First-principles data

Ag14PdPt (Amm2), neutral vacancy on the silver sublattice (site 5 of 7), 32-atom simulation cell; DFT (PBEsol); DOS near EF (about ±0.4 eV) 0.323 states/eV per atom
Zr2WMoS8 (Pm), Nb substituting for Zr (site 2 of 2), 1 in 8; r²SCAN+D3(BJ); DOS near EF (about ±0.4 eV) 0.509 states/eV per atom
PbCo2Mn (Fm-3m); OFR2; DOS near EF (about ±0.4 eV) 0.577 states/eV per atom; electron spin polarization in an energy window around EF 15.43 %; maximum local spin moment 3.397 Bohr magnetons
AlB2-type HfB2 (P6/mmm), Cr substituting for Hf, 1 in 8; r2SCAN meta-GGA (remark: doubtful); DOS near EF (about ±0.4 eV) 0.204 states/eV per atom; total spin moment per cell 0.000 Bohr magnetons; maximum local spin moment 0.000 Bohr magnetons; electron spin polarization in an energy window around EF 54.77 %
Se (selenium) (Pm-3m), substitutional phosphorus, 1 of 32 replaced; HSE06 hybrid DFT; DOS near EF (about ±0.4 eV) 0.454 states/eV per atom
Al3AgTi2 (P3m1); r²SCAN+SOC; DOS near EF (about ±0.4 eV) 0.633 states/eV per atom
La2PdCu3Zn4 (P-4m2), Au substituting for Cu (5-fold site), 1 in 12; SG4; DOS near EF (about ±0.4 eV) 0.673 states/eV per atom
Ga8Pt6Si (R-3), neutral vacancy on the platinum sublattice, 30-atom simulation cell; r2SCAN meta-GGA; DOS near EF (about ±0.4 eV) 0.242 states/eV per atom
PtTiTe4 (P-3m1); rVV10; DOS near EF (about ±0.4 eV) 0.580 states/eV per atom
AlB2-type magnesium diboride, zirconium-for-magnesium substitution, 12.5% Zr-doped; r²SCAN+D3(BJ); DOS near EF (about ±0.4 eV) 0.190 states/eV per atom
Zr4CuP (P4/mcc), neutral P-on-Cu antisite, 24-atom cell; DFT-LDA; DOS near EF (about ±0.4 eV) 0.864 states/eV per atom
Ni6GeTe2 (I4mm), phosphorus-for-tellurium substitution (8-fold site), 1 of 8 replaced; HSE06 hybrid DFT; DOS near EF (about ±0.4 eV) 0.364 states/eV per atom